We ran LDA on ordered Zn2S0.5Se0.5Po (I-42m, tetragonal) (remark: doubtful: the gap is so narrow that the bands may be crossed or inverted) and found that its calculated band gap is 0.02 eV.
We ran rev-vdW-DF2 on Nb10Sn7 (P-31m) and found that its calculated band gap is 0.00 eV.
We ran HSE06 on Y2CoMnCSi2 (Cm, monoclinic) and found that its calculated band gap is 0.00 eV.
When Hf3Zr3VBi2 (P-62m) is calculated with GGA-PBEsol, the calculated band gap is 0.00 eV.
When NiAs-type beryllium telluride (P63/mmc, hexagonal) (pressurized to 5 GPa) is calculated with HSE06, the calculated band gap is 0.00 eV. In experiments on BeTe (F-43m) at ambient pressure, the band gap is 2.8 eV.
When Pt5O8 (F-43m, cubic) (with the lattice vectors of Ni5O8) is calculated with HSE06, the calculated band gap is 0.18 eV.
When CaScCu2Ge2 (P-3m1, trigonal) is calculated with optB86b-vdW+SOC, the calculated band gap is 0.00 eV.
We ran HSE12 on LaZrN2 (P4/mmm) and found that its calculated band gap is 0.00 eV.